First-principles data

GaInCu2O4 (space group P2/m) was studied in r2SCAN meta-GGA, where its average distance from the Ga site to its 6 nearest neighbors equals 2.023 Å. Within r2SCAN meta-GGA, Sc2InGaN4 (space group P2/m) is found to have an average distance from the Ga site to its 6 nearest neighbors of 2.213 Å.